Computed values

## reaction Mo(CH3C(CH2)(CH3)N)((CH3)3CN)(N(CH3)2)2* → Mo((CH3)3CN)(N(CH3)2)2* + CH3C(CH2)(CH3)N* on Mo(321)
harmonic transition-state theory on r2SCAN+rVV10//rev-vdW-DF2 results
remark: the same calculation in rev-vdW-DF2 missed its lab check on barriers
log10 of the forward rate constant in s⁻¹ (200 °C): 3.1
log10 of the forward rate constant in s⁻¹ (300 °C): 4.8
log10 of the forward rate constant in s⁻¹ (400 °C): 6.0
log10 of the backward rate constant in s⁻¹ (300 °C, per site at unit coverages): -11.4

## SiH(CH₃)₃* → SiH(CH₃)₂* + CH₃* on Ru(0001) precovered with 11.8 Si atoms/nm², periodic surface cell of 1.02 square nanometres
harmonic transition-state theory on rev-vdW-DF2 results
remark: this method missed its lab check on clean surfaces' barriers; the surface itself rearranges; the layer rearranges into a lower form than its reference; the barrier may be too high, as the path starts above the reactants' lowest state; counts from the reactant's rearranged layer; the top may be too high, as its layer is in a higher form than the reactant's; may be too fast, as any rise to the separated fragments isn't counted
log10 of the forward rate constant in s⁻¹ (200 °C): -2.6
log10 of the forward rate constant in s⁻¹ (300 °C): -0.2
log10 of the forward rate constant in s⁻¹ (400 °C): 1.6